Calculated properties

* HfNiGeSi (space group P21/m): PET-OMat-S (machine-learned potential) lowest q = 0 optical phonon frequency ν_opt (minus sign if imaginary) 70.64 cm^-1
* ordered TiPtGe0.5Si0.5 (space group R3m): MACE-MPA-0+D3(BJ) (machine-learned potential) lowest q = 0 optical phonon frequency ν_opt (minus sign if imaginary) 83.08 cm^-1
* ordered In0.5Ga0.5Se (space group P-3m1): PET-OMat-S+D3(BJ) (machine-learned potential) lowest q = 0 optical phonon frequency ν_opt (minus sign if imaginary) 18.04 cm^-1
* ordered Mg0.2Zn0.8S (space group R3m): PET-OMat-S (machine-learned potential) lowest q = 0 optical phonon frequency ν_opt (minus sign if imaginary) 45.37 cm^-1
* ordered In0.8Ga0.2As0.8Sb0.2 (space group R3m): PET-OMAD-S (machine-learned potential) lowest q = 0 optical phonon frequency ν_opt (minus sign if imaginary) 29.68 cm^-1
* BaCoNiAs2 (space group I-4m2): SevenNet-l3i5 (machine-learned potential) lowest q = 0 optical phonon frequency ν_opt (minus sign if imaginary) 32.21 cm^-1
* InGaS2 (space group R3m): PBE+D3(BJ) lowest q = 0 optical phonon frequency ν_opt (minus sign if imaginary) 55.70 cm^-1
* In3PSb2 (space group P3m1): PET-OMAD-S (machine-learned potential) lowest q = 0 optical phonon frequency ν_opt (minus sign if imaginary) 29.99 cm^-1
* ordered TiNiGe0.5Si0.5 (space group Pmn21): MACE-MPA-0 (machine-learned potential) lowest q = 0 optical phonon frequency ν_opt (minus sign if imaginary) 102.5 cm^-1
* SnSi2Ge3 (space group Imm2): SevenNet-l3i5 (machine-learned potential) lowest q = 0 optical phonon frequency ν_opt (minus sign if imaginary) 73.92 cm^-1
* Ru2PtNi (space group P4mm): GGA-PBE lowest q = 0 optical phonon frequency ν_opt (minus sign if imaginary) 104.9 cm^-1
* In4AlP2As3 (space group R3m): PET-OMat-S (machine-learned potential) lowest q = 0 optical phonon frequency ν_opt (minus sign if imaginary) 33.90 cm^-1
* Pb3S2Se (space group Immm): r2SCAN+rVV10 lowest q = 0 optical phonon frequency ν_opt (minus sign if imaginary) 26.48 cm^-1
* Hf2PtNiSn2 (space group R3m): GGA-PBEsol lowest q = 0 optical phonon frequency ν_opt (minus sign if imaginary) 90.42 cm^-1
* HfPtSSe3 (space group Pm): MACE-MPA-0+D3(BJ) (machine-learned potential) lowest q = 0 optical phonon frequency ν_opt (minus sign if imaginary) 61.62 cm^-1
* NaSbO2 (space group C2/c): GGA-PBEsol lowest q = 0 optical phonon frequency ν_opt (minus sign if imaginary) 68.44 cm^-1